* SrAsF (Cmcm), same cell size and shape as BaAsF: GGA-PBEsol (remark: doubtful: the k-mesh, or the interpolation on it, may be too coarse) near-Fermi-level density of states (DOS, window half-width ≈ 0.2 eV) 0.154 states/eV per atom